Simulation summary

* ZrBi₂Cu₂O₄SeS (Cmcm): DFT-PBEsol mean electron effective mass 0.22 electron masses
* SrScAgTe3 (C2/m): WC (remark: doubtful: the gap is so narrow that the bands may be inverted) mean electron effective mass 0.42 electron masses
* ordered Al₀.₆₂₅Ga₀.₃₇₅N (C222), -0.75% uniaxial strain along [100]: mBJ mean electron effective mass 0.38 electron masses
* C₄H₄TlI₃N₂ (P1̄), +1.5% uniaxial strain along [010]: r2SCAN+D3(BJ) (remark: doubtful) mean electron effective mass 2.12 electron masses
* PdGeS (Pca21), -0.75% biaxial strain in the (010) plane: DFT-PBEsol (remark: doubtful: the gap is so narrow that the bands may be inverted) mean electron effective mass 0.16 electron masses
* HgZn₅Te₆ (P1): AK13 mean electron effective mass 0.09 electron masses
* ordered MgHf₀.₅Zr₀.₅N₂ (P2/m), +1% biaxial strain in the (001) plane: hybrid DFT (HSE06) (remark: doubtful) mean electron effective mass 0.36 electron masses
* AgHSe (Cc): DFT (r2SCAN) (remark: doubtful: it relaxed to a cell whose proportions differ from the given one's by over 8%) mean electron effective mass 0.18 electron masses
* InAl₅N₆ (P2/m): DFT (r2SCAN) (remark: doubtful) mean electron effective mass 0.37 electron masses
* C₆H₂B₂Cl₂S₄ (P1̄): PBEsol+D3(BJ) (remark: doubtful) mean electron effective mass 2.94 electron masses
* TaLaBa₂O₆ (R3̄): DFT-PBEsol (remark: doubtful) mean electron effective mass 0.84 electron masses
* CO₂ (P4₂/mnm), at 1 GPa: PBEsol+D3 mean electron effective mass 0.78 electron masses
* scheelite-type VYO₄, -4.5% uniaxial strain along [001]: DFT-PBEsol (remark: doubtful) mean electron effective mass 3.11 electron masses
* AsGaO₃ (P4mm): r2SCAN+D3(BJ) mean electron effective mass 0.32 electron masses
* ordered Al₀.₅In₀.₅Cl₃ (C2/c): rev-vdW-DF2 mean electron effective mass 0.76 electron masses
* wurtz-stannite ZnCu₂SiS₄, +4.5% uniaxial strain along [010], other dimensions held: DFT (r2SCAN) mean electron effective mass 0.23 electron masses
* NaBe4As3 (P4/mmm): r2SCAN+SOC mean electron effective mass 0.41 electron masses
* AlIn₂P₃ (Imm2), on the lattice of In2AlAs3: DFT-PBEsol mean electron effective mass 0.06 electron masses
* RbMg4As3 (P4/mmm): LMBJ mean electron effective mass 0.44 electron masses
* MoSr₃O₆ (P2₁/c), -2% biaxial strain in the (100) plane: DFT-PBEsol mean electron effective mass 0.98 electron masses
* TiSn3S7Se (R3m), +1% uniaxial strain along [0001]: LAK mean electron effective mass 0.61 electron masses
* Mg6SSeTe4 (P3m1), +3.38% shear strain between [0001] and [11-20]: DFT-PBEsol mean electron effective mass 0.23 electron masses
* PbZrBaO₅ (C2/c), +1% biaxial strain in the (100) plane, other dimensions held: DFT-PBEsol mean electron effective mass 0.36 electron masses
* Ba3CaHf2O8 (P-3m1): DFT (r2SCAN) mean electron effective mass 0.44 electron masses
* Ta₂Y₄O₁₁ (P1̄): DFT-PBEsol (remark: doubtful: the cell isn't fully relaxed) mean electron effective mass 2.53 electron masses
* Te₂I (C2/m): r2SCAN+D3(BJ) mean electron effective mass 0.28 electron masses
* C18H16N4O2 (P-1), at 4 GPa: HSE06+D3(BJ) mean electron effective mass 4.34 electron masses
* SrBa₂S₃ (P3̄m1): DFT (LDA) mean electron effective mass 0.40 electron masses
* InAsS (C2/m): TASK mean electron effective mass 0.25 electron masses
* ordered Cd₀.₃₇₅Hg₀.₁₂₅Zn₀.₅S (R3m): DFT-PBEsol mean electron effective mass 0.12 electron masses
* Zn₆MgTe₇ (R3m), +2.25% biaxial strain in the (11-20) plane, other dimensions held: DFT-PBEsol mean electron effective mass 0.08 electron masses
* CrNiNa₂F₇ (Imma), -1.5% biaxial strain in the (001) plane: DFT (r2SCAN) mean electron effective mass 2.50 electron masses